At the r²SCAN level, MoW3 (100) (P4/nmm) (7.9 Å thin film) shows a calculated band gap of 0.00 eV.

At the r2SCAN+D3(BJ) level, ZrHfI3BrCl2 (P1) shows an energy of formation of -1.64 eV/atom.

At the MS0 level, Au4Y2Mg3 (10-10) (P-3m1) (12.3 Å thin film) (remark: doubtful: it includes the strain energy of another functional's geometry) shows a surface energy of 1.19 J/m2.

According to r2SCAN+rVV10, the (010) surface of HgZn4SeTe4 (Cm) (6.4 Å film) has a calculated smallest direct gap of 1.955 eV.

At the HSE06 level, B substituting for Al (site 1 of 3) in In3Ga2Al3As8 (Cm) (1 in 9) (remark: doubtful: it includes the strain energy of another functional's geometry) shows a substitution energy of 2.11 eV.

According to HISS, the (001) surface of OsGa2 (Fddd) (4.3 Å film) (remark: doubtful: it includes the strain energy of another functional's geometry) has a surface energy of 2.19 J/m2.

According to HSE06, SnIrCa (10-10) (P-62m) (12.4 Å thin film) has a calculated band gap of 0.00 eV.

At the vdW-DF-cx level, an Al atom occupying a Sn lattice site (Al_Sn) (9-fold site) in Sn2NiCa2 (C2/m) (site fraction 1/12) (remark: doubtful: it includes the strain energy of another functional's geometry) shows a substitution energy of 0.98 eV.